crystal & symmetry & theory & remark & mixing energy relative to MgPt3N3F3 and MgPd3N3F3 in the Pm structure [meV atom⁻¹] \\
\hline
MgPdPt2N3F3 & Pm, No. 6 & PBEsol & doubtful: it includes the strain energy of another functional's geometry & -52.25 \\